Simulation summary

DFT-HSE06 run on c-Si, Se–vacancy pair, charge 0, spin 1, about C3v symmetry, nucleus: Si with 4 Si at 2.36 Å, 3.96 Å from the atom with the most spin, mean of 3 alike (remark: the ground state is unsure; the isotropic part lacks core polarization) finished: isotropic ²⁹Si hyperfine coupling a = -10.0 MHz, axial ²⁹Si hyperfine coupling b (A∥ = a + 2b) = -1.58 MHz